Simulation summary

the gas-phase dissociation RuO2Br⁻ → RuOBr + O⁻
functional: ωB97M-V//ωB97X-D3(BJ)
remark: not checked against measurements; unsure, as CCSD(T) disagrees; a ground state's spin is unsure
dissociation energy (T = 0 K): 6.67 eV

gas-phase dissociation PhCOOH⁺ → C7H5O2 (SMILES [O]C(=O)c1ccccc1) + H⁺, parent molecule: benzoic acid
functional: ωB97M-V//ωB97X-D3(BJ)
remark: not checked against measurements
dissociation energy (T = 0 K): 8.85 eV

the gas-phase dissociation SnCl3(OSiH3)⁺ → SnCl3⁺ + SiH3O
functional: ωB97M-V//ωB97X-D3(BJ)
remark: not checked against measurements; the ion is at best metastable
dissociation energy (T = 0 K): 1.92 eV

the gas-phase dissociation SbCl2(OEt)⁻ → SbCl(OEt)⁻ + Cl
functional: ωB97M-V//ωB97X-D3(BJ)
remark: not checked against measurements
dissociation energy (T = 0 K): 3.50 eV

gas-phase dissociation ZnEt(NH2)⁺ → Zn(NH2)⁺ + C2H5
functional: ωB97M-V//ωB97X-D3(BJ)
remark: not checked against measurements
dissociation energy (T = 0 K): 2.35 eV

gas-phase dissociation Si(NMe2)2(OMe)⁺ → Si(NMe2)2⁺ + OCH3
functional: ωB97M-V//ωB97X-D3(BJ)
remark: not checked against measurements
dissociation energy (T = 0 K): 5.12 eV

the gas-phase dissociation PHF⁻ → PF + H⁻
functional: ωB97M-V//ωB97X-D3(BJ)
remark: not checked against measurements
dissociation energy (T = 0 K): 3.40 eV

gas-phase dissociation GaMe2Et⁺ → GaMeEt⁺ + CH3
functional: ωB97M-V//ωB97X-D3(BJ)
remark: not checked against measurements
dissociation energy (T = 0 K): 0.94 eV

gas-phase cleavage of the parent ion PH2I⁺ into the fragment ion PH2⁺ and atomic I
functional: ωB97M-V//ωB97X-D3(BJ)
remark: not checked against measurements
dissociation energy (T = 0 K): 2.51 eV

the gas-phase dissociation Zr(MeCp)2Me(OMe)⁻ → Zr(MeCp)Me(OMe)⁻ + MeCp
functional: ωB97M-V//ωB97X-D3(BJ)
remark: not checked against measurements; the ion is at best metastable
dissociation energy (T = 0 K): 3.75 eV

dissociation of gaseous H2S⁺ into SH and H⁺
functional: ωB97M-V//ωB97X-D3(BJ)
remark: not checked against measurements
dissociation energy (T = 0 K): 6.93 eV

gas-phase reaction WF3(OH)⁻ → WF2(OH)⁻ + F
functional: ωB97M-V//ωB97X-D3(BJ)
remark: not checked against measurements
dissociation energy (T = 0 K): 6.03 eV

the gas-phase dissociation ZrCl(OH)3⁻ → Zr(OH)3⁻ + Cl
functional: ωB97M-V//ωB97X-D3(BJ)
remark: not checked against measurements; the ion is at best metastable; a dipole-bound anion wouldn't show in this basis
dissociation energy (T = 0 K): 4.90 eV

the gas-phase dissociation ReO2(NH2)⁺ → ReO2 + NH2⁺
functional: ωB97M-V//ωB97X-D3(BJ)
remark: not checked against measurements
dissociation energy (T = 0 K): 6.75 eV

the gas-phase dissociation MoHF4⁺ (rearranged) → MoF4 + H⁺
functional: ωB97M-V//ωB97X-D3(BJ)
remark: not checked against measurements; spin-contaminated; lacks the spin-orbit correction
dissociation energy (T = 0 K): 5.95 eV

the gas-phase dissociation SnEt2Cl2⁻ → SnEt2Cl + Cl⁻
functional: ωB97M-V//ωB97X-D3(BJ)
remark: not checked against measurements
dissociation energy (T = 0 K): 1.62 eV

gas-phase reaction ZrH2Cl2⁻ → ZrH2Cl⁻ + Cl
functional: ωB97M-V//ωB97X-D3(BJ)
remark: not checked against measurements; a ground state's spin is unsure
dissociation energy (T = 0 K): 5.58 eV

the gas-phase dissociation C2F5COF⁺ → C2F5⁺ + FCO, parent molecule: pentafluoropropionyl fluoride
functional: ωB97M-V//ωB97X-D3(BJ)
remark: not checked against measurements
dissociation energy (T = 0 K): 0.86 eV

gas-phase reaction TiCl(OH)3⁻ → Ti(OH)3⁻ + Cl
functional: ωB97M-V//ωB97X-D3(BJ)
remark: not checked against measurements
dissociation energy (T = 0 K): 5.17 eV

gas-phase dissociation CoCp2⁺ → CoCp + Cp⁺
functional: ωB97M-V//ωB97X-D3(BJ)
remark: not checked against measurements; the double hybrid and the other functionals disagree
dissociation energy (T = 0 K): 6.26 eV

gas-phase dissociation AlCpH2⁺ → AlCpH + H⁺
functional: ωB97M-V//ωB97X-D3(BJ)
remark: not checked against measurements
dissociation energy (T = 0 K): 8.61 eV

gas-phase NCO elimination from SnCl3(NCO)⁻ yielding SnCl3⁻
functional: ωB97M-V//ωB97X-D3(BJ)
remark: not checked against measurements
dissociation energy (T = 0 K): 1.90 eV

gas-phase dissociation Ge(O)Me⁺ → GeMe⁺ + O
functional: ωB97M-V//ωB97X-D3(BJ)
remark: not checked against measurements
dissociation energy (T = 0 K): 3.38 eV

the gas-phase dissociation AsO2Br⁻ → AsO2 + Br⁻
functional: ωB97M-V//ωB97X-D3(BJ)
remark: not checked against measurements
dissociation energy (T = 0 K): 1.83 eV

the gas-phase dissociation AlFCl2⁺ → AlCl2 + F⁺
functional: ωB97M-V//ωB97X-D3(BJ)
remark: not checked against measurements
dissociation energy (T = 0 K): 12.40 eV

the gas-phase dissociation CHClBr⁻ → CHBr + Cl⁻
functional: ωB97M-V//ωB97X-D3(BJ)
remark: not checked against measurements; a ground state's spin is unsure
dissociation energy (T = 0 K): 1.60 eV

the gas-phase dissociation FeF(CO)4⁻ → FeF(CO)3⁻ + CO
functional: ωB97M-V//ωB97X-D3(BJ)
remark: not checked against measurements; the double hybrid and the other functionals disagree; spin-contaminated
dissociation energy (T = 0 K): 0.54 eV

gas-phase dissociation Rh(hfac)(C2H4)⁺ → Rh(C2H4) + hfac⁺ (rearranged), hfac: hexafluoroacetylacetonato
functional: ωB97M-V//ωB97X-D3(BJ)
remark: not checked against measurements
dissociation energy (T = 0 K): 5.78 eV

gas-phase dissociation SiF2(OtBu)⁺ → SiF(OtBu) + F⁺
functional: ωB97M-V//ωB97X-D3(BJ)
remark: not checked against measurements
dissociation energy (T = 0 K): 14.43 eV

dissociation of gaseous SnH2Cl⁺ into SnHCl and H⁺
functional: ωB97M-V//ωB97X-D3(BJ)
remark: not checked against measurements
dissociation energy (T = 0 K): 7.23 eV

formation of CFClI⁺ by gas-phase elimination of atomic I from the rearranged molecular ion CFClI2⁺
functional: ωB97M-V//ωB97X-D3(BJ)
remark: not checked against measurements
dissociation energy (T = 0 K): 0.26 eV

gas-phase reaction Si(O)H(OH)⁻ → SiO(OH)⁻ + H
functional: ωB97M-V//ωB97X-D3(BJ)
remark: not checked against measurements
dissociation energy (T = 0 K): 1.59 eV